HfZrO4 (space group Pc), Al on Zr's site next to F on O's site, polar orthorhombic phase, Hf and Zr in alternate (001) planes, charge +1, spin 1/2, on the O site with 2 Hf and 1 Zr at a mean 2.11 Å, about C1 symmetry, nucleus: Al with 5 O at 1.87 to 1.97 Å, part of the defect, 1.89 Å from the atom with the most spin; PBEsol on HSE06 geometries (remark: a lower, rearranged state exists; the isotropic part lacks core polarization); isotropic ²⁷Al hyperfine coupling a: -27.6 MHz; axial ²⁷Al hyperfine coupling b (A∥ = a + 2b): 0.76 MHz
BPSG with an atomic ratio B:P:Si = 3:2:14 (modeled as Si₂₈B₆P₄O₇₅), reaction P-O + CH3OH → P-OCH3 + H-O of one molecule with one P-O bond, local environment of one typical 1.57 Å bond: 4 O around the attacked P, 1 P and 1 Si around the departing O, with a 163° bond angle at the latter; r2SCAN on r2SCAN+rVV10 geometries (remark: not checked against measurements; the glass is a bond-switching model); energy of the molecule beside the bond before it reacts (relative to the free gas and the empty glass): -0.29 eV
Mg-doped polar orthorhombic Hf₀.₅Zr₀.₅O₂ (Pca2₁) with Mg on 6.25% of cation sites and charge-compensating vacancies on 3.12% of O sites, (111) film with ε_xx = ε_yy = 0% in the film plane, one Hf₁₅Zr₁₅Mg₂O₆₂ SQS supercell, homogeneous reversal via space group Pbcm, O atoms traversing the cation planes; LDA (remark: not checked against measurements); switching barrier: 161.9 meV per formula unit; energy of the reversed state relative to the start, with the dopants left in place: 19.0 meV per formula unit; spontaneous polarization (half the charge switched along c): 69.4 μC/cm²
amorphous Ni₆₀Nb₄₀ with one Nb atom replaced by Zn, averaged over the different sites; RPBE on r2SCAN geometries (remark: the same calculation in r2SCAN missed its lab check; a learned potential made the glass; only 2 sites gave a value; sites were chosen for an easy hop of the host's atom); activation energy of the vacancy hop relative to Nb's own (barrier difference less binding): -0.35 eV
clean Ru(0001), surface Ru atom (bonded to H and 9 Ru; level with the adsorbate-free surface's top heavy atom) beside intact adsorbed (3-aminopropyl)triethoxysilane, adsorbed at an areal density of 0.63/nm²; PBEsol ΔSCF on r2SCAN+rVV10 geometries (remark: its lab check passed, but had no case like this); core-level Ru 3d5/2 binding energy (from the Fermi level, calibrated to one measured line): 279.69 eV; core-level Ru 3d5/2 binding-energy shift (relative to the substrate's own line): -0.30 eV
O vacancy with 2 N in place of 2 O beside it near the interface of amorphous Al₂O₃ on amorphous InGaZnO₄, within non-crystalline Al₂O₃, 5.1 Å from interface no. 1; HSE06 (remark: one site in one model; the defect moves or rebonds away from this site; this method missed its lab check); isotropic N-14 hyperfine coupling of the atom with the most spin (charge state +5): 37.6 MHz
monoclinic HfO2 (space group P21/c), C on O's site next to interstitial Li, charge 0, spin 1/2, on the O site with 4 Hf at a mean 2.20 Å, about C1 symmetry, nucleus: O with 4 Hf at 2.15 to 2.22 Å, 2.71 Å from the atom with the most spin; HSE06; principal ¹⁷O hyperfine value (smallest in size): -2.76 MHz; principal ¹⁷O hyperfine value (middle in size): -2.93 MHz; principal ¹⁷O hyperfine value (largest in size): -13.7 MHz; core-polarization part of the isotropic ¹⁷O hyperfine coupling: 2.57 MHz
a-InGaZnO₄ surface at a coverage of 6.9 OH/nm², band of the scissor of SiH2 bonded to two O (mixed with the bend of OH bonded to Ga and In; one mode per cell) at the reacting site after the step O-SiH2(NEt2)* + H2O → O-SiH2(OH)* + HNEt2 (earlier: SiH2(NEt2)2 binds at O-H and loses NEt2 as HNEt2), 1.2 nm² supercell; r2SCAN+rVV10 (remark: such values missed their lab check in r2SCAN+rVV10; one small patch, and a learned potential made the glass; the product may have lower forms); harmonic wavenumber: 1031 cm-1; harmonic wavenumber with D in place of H: 753 cm-1